Calculated properties

Y2AuIr in Fm-3m
functional: SCAN+rVV10
DOS near E$_{F}$ (about ±0.2 eV): 0.457 states/eV per atom
average v$_{F}$: 7.617 10⁵ m/s

InAgSeTe in R3m, biaxially strained by +2.4% in the (0001) plane
functional: HSE06 hybrid DFT
DOS near E$_{F}$ (about ±0.2 eV): 0.173 states/eV per atom

CuFeBi in P4/nmm, +1.6% uniaxial strain along [001]
functional: DFT-LDA
DOS near E$_{F}$ (about ±0.2 eV): 0.490 states/eV per atom
spin polarization ratio near the Fermi energy: -13.87 %
maximum local spin moment: 2.335 Bohr magnetons
orbital magnetic moment of the most magnetic element: 0.120 Bohr magnetons
strain energy: 0.938 meV atom⁻¹
σ$_{uniaxial}$ (tensile > 0): 1.188 GPa

GaAu$_{3}$Mg$_{4}$ in R$\bar{3}$m
functional: GGA-PBEsol
DOS near E$_{F}$ (about ±0.2 eV): 0.286 states/eV per atom

Pt2PdSe6 in P-31m, +2.25% shear strain between [11-20] and [1-100]
functional: rev-vdW-DF2
DOS near E$_{F}$ (about ±0.2 eV): 0.274 states/eV per atom
strain energy: 1.684 meV atom⁻¹
shear stress component: 1.156 GPa

NiW$_{2}$TiSi$_{4}$ in Pm, -1.2% [010] uniaxial strain
functional: r2SCAN meta-GGA
DOS near E$_{F}$ (about ±0.2 eV): 0.605 states/eV per atom

Ni$_{4}$CaSb$_{2}$ in R$\bar{3}$m
functional: HISS
DOS near E$_{F}$ (about ±0.2 eV): 0.363 states/eV per atom

Bi$_{2}$In$_{2}$Au$_{5}$Co in P3m1, at 2 GPa
functional: BEEF-vdW
remark: doubtful
DOS near E$_{F}$ (about ±0.2 eV): 0.493 states/eV per atom

YPb3 in Pm-3m, on the lattice of CaPb3
functional: r2SCAN meta-GGA
remark: doubtful
DOS near E$_{F}$ (about ±0.2 eV): 0.513 states/eV per atom
average v$_{F}$: 6.363 10⁵ m/s

Pt$_{3}$W in P6$_{3}$/mmc, lattice fixed to that of WRh$_{3}$
functional: WC
DOS near E$_{F}$ (about ±0.2 eV): 0.608 states/eV per atom

Co$_{5}$Zr$_{4}$Mg in P4/mmm
functional: MS1
remark: doubtful
DOS near E$_{F}$ (about ±0.2 eV): 0.539 states/eV per atom
maximum local spin moment: 1.474 Bohr magnetons

TiIn2AlO6 in R3, +1% biaxial strain in the (0001) plane
functional: DFT-LDA
DOS near E$_{F}$ (about ±0.2 eV): 0.462 states/eV per atom
spin polarization ratio near the Fermi energy: 86.95 %
maximum local spin moment: 0.633 Bohr magnetons

Fe$_{2}$Y in Fd$\bar{3}$m
functional: HISS
DOS near E$_{F}$ (about ±0.2 eV): 0.865 states/eV per atom
spin polarization ratio near the Fermi energy: -74.21 %
maximum local spin moment: 2.823 Bohr magnetons
measured: ordered moment = 1.77 μB (cubic, for Fe, from net magnetization and neutron Y moment)

Ti2Se in P63/mmc
functional: optB88-vdW
DOS near E$_{F}$ (about ±0.2 eV): 0.735 states/eV per atom

Cu$_{4}$Ni$_{3}$Ru in P$\bar{4}$m2
functional: DFT-LDA
DOS near E$_{F}$ (about ±0.2 eV): 1.245 states/eV per atom
maximum local spin moment: 0.000 Bohr magnetons

Ti3Co4Cu in R-3m
functional: AM05
DOS near E$_{F}$ (about ±0.2 eV): 0.773 states/eV per atom

Sc$_{2}$Bi$_{2}$O in P4/mmm, at 8 GPa
functional: PBEsol+SOC
DOS near E$_{F}$ (about ±0.2 eV): 0.788 states/eV per atom

ordered In$_{0.75}$Ga$_{0.25}$Sn in Cmmm
functional: MS2
remark: doubtful: the k-mesh, or the interpolation on it, may be too coarse
DOS near E$_{F}$ (about ±0.2 eV): 0.495 states/eV per atom

InPdCl$_{6}$ in P$\bar{1}$
functional: GGA-PBEsol
remark: doubtful: the average over energy may be far from the value at the Fermi level itself, and can even change the other way
DOS near E$_{F}$ (about ±0.2 eV): 0.606 states/eV per atom

Mg4Pt2GaPb in P-6m2, No. 187, at the lattice parameters of Mg4Pt2GaGe
functional: HSE06 hybrid DFT
DOS near E$_{F}$ (about ±0.2 eV): 0.138 states/eV per atom

silver gallium ditelluride in P3m1
functional: HSE06 hybrid DFT
DOS near E$_{F}$ (about ±0.2 eV): 0.264 states/eV per atom
average v$_{F}$: 4.566 10⁵ m/s

Cu$_{2}$RhIrMo$_{4}$ in P4/mmm, biaxially strained by -4.5% in the (001) plane
functional: GGA-PBEsol
DOS near E$_{F}$ (about ±0.2 eV): 0.905 states/eV per atom
strain energy: 82.81 meV atom⁻¹
mean biaxial stress (tension positive): -23.83 GPa

B20 AlPt in P2$_{1}$3, -1.6% [001] uniaxial strain
functional: WC
DOS near E$_{F}$ (about ±0.2 eV): 0.203 states/eV per atom

NbGeO$_{4}$ in I$\bar{4}$
functional: r2SCAN meta-GGA
DOS near E$_{F}$ (about ±0.2 eV): 0.491 states/eV per atom
modulus of rigidity (Hill average): 5.14 GPa
Young's modulus (Voigt–Reuss–Hill average): 13.53 GPa
elastic stiffness c11: 16.86 GPa
elastic stiffness c12: 4.32 GPa
elastic stiffness c13: 11.71 GPa

CuPt$_{5}$Si in P4/mmm, lattice fixed to that of Pt$_{5}$AgSi
functional: GGA-PBEsol
DOS near E$_{F}$ (about ±0.2 eV): 0.816 states/eV per atom
modulus of rigidity (Hill average): 67.10 GPa
Young's modulus (Voigt–Reuss–Hill average): 180.5 GPa
elastic stiffness c11: 268.1 GPa
elastic stiffness c12: 175.8 GPa
elastic stiffness c13: 153.8 GPa

WVSi$_{2}$C$_{4}$ in P3m1
functional: SCAN
DOS near E$_{F}$ (about ±0.2 eV): 0.301 states/eV per atom

AuSrAs in P$\bar{6}$m2, at 2 GPa
functional: r²SCAN+D4
DOS near E$_{F}$ (about ±0.2 eV): 0.054 states/eV per atom

Ti2MnRu3 in P4/mmm, on the lattice of V2MnRu3
functional: mBEEF
DOS near E$_{F}$ (about ±0.2 eV): 0.635 states/eV per atom
spin polarization ratio near the Fermi energy: 63.42 %
maximum local spin moment: 3.456 Bohr magnetons

Pd$_{3}$PtNb$_{2}$ in Pmm2, biaxially strained by +1.5% in the (100) plane
functional: DFT-LDA
DOS near E$_{F}$ (about ±0.2 eV): 0.623 states/eV per atom

Ag7Ga in Pmmm
functional: GGA-PBEsol
DOS near E$_{F}$ (about ±0.2 eV): 0.275 states/eV per atom
modulus of rigidity (Hill average): 24.11 GPa
Young's modulus (Voigt–Reuss–Hill average): 67.57 GPa
Poisson's ratio (Hill): 0.401
v$_{L}$ (polycrystal): 3.756 km s⁻¹
isotropic aggregate V$_{S}$: 1.526 km s⁻¹

ordered ScTe$_{0.5}$S$_{0.5}$ in P4/mmm
functional: GGA-PBEsol
DOS near E$_{F}$ (about ±0.2 eV): 0.640 states/eV per atom
average v$_{F}$: 5.764 10⁵ m/s
modulus of rigidity (Hill average): 37.68 GPa
Young's modulus (Voigt–Reuss–Hill average): 98.25 GPa
elastic stiffness c11: 135.0 GPa
elastic stiffness c12: 92.78 GPa

W$_{5}$Ti$_{2}$ in Fmmm, biaxially strained by -1.5% in the (001) plane
functional: GGA-PBEsol
DOS near E$_{F}$ (about ±0.2 eV): 0.888 states/eV per atom
strain energy: 10.28 meV atom⁻¹
mean biaxial stress (tension positive): -7.023 GPa